First-principles data

HfTaSe4 in P-1
functional: r2SCAN+rVV10
electronic DOS in a window of about ±0.4 eV centered on the Fermi energy: 0.367 states/eV per atom

HfRuNiZn in Pmmm, Co substituting for Ni, 1 in 8
functional: r²SCAN
electronic DOS in a window of about ±0.4 eV centered on the Fermi energy: 0.278 states/eV per atom

HfSeTe in No. 156
functional: rVV10
electronic DOS in a window of about ±0.4 eV centered on the Fermi energy: 0.232 states/eV per atom

Mg4RhCu3 in No. 123, neutral Rh antisite on the Cu site (site 1 of 3), periodic cell with 32 atoms
functional: r²SCAN
electronic DOS in a window of about ±0.4 eV centered on the Fermi energy: 0.378 states/eV per atom